Computed values

Ge, pair made of a substitutional C dopant and F at an interstitial site (C_Ge–Fᵢ), at the experimental lattice parameters, charge state +1
functional: r2SCAN meta-GGA
remark: such values missed their lab check; one k-point can split like atoms by about 0.3 eV
initial-state contribution to the Ge 2p XPS binding-energy shift from the pristine crystal, averaged over 2 atoms 3.9 Å from the defect centre: 0.14 eV
initial-state contribution to the Ge 2p XPS binding-energy shift from the pristine crystal, averaged over 2 atoms 4.6 Å from the defect centre: 0.19 eV
Ge 2p EB(defective) − EB(pristine) in the initial-state picture for an atom 5.0 Å from the defect centre: 0.20 eV
Ge 2p EB(defective) − EB(pristine) in the initial-state picture for an atom 5.2 Å from the defect centre: 0.30 eV